Computed values

[r²SCAN] Zr3C2Si (P6_3/mmc), neutral v_C, 36-atom cell, from the pure elements: formation energy = 2.6 eV
[optB86b-vdW] PdHf2 (Fd-3m), neutral v_Hf (6-fold site), 24-atom cell, Pd-rich (remark: doubtful: it includes the strain energy of another functional's geometry): formation energy = 2.0 eV
[HSE06] Nb2RhAu2 (Immm), neutral Nb-on-Au antisite, 35-atom cell, from the pure elements (remark: doubtful: it includes the strain energy of another functional's geometry): formation energy = 0.4 eV
[PBEsol] michenerite (BiPdTe), neutral H_i, 24-atom cell, from the pure elements: formation energy = 0.4 eV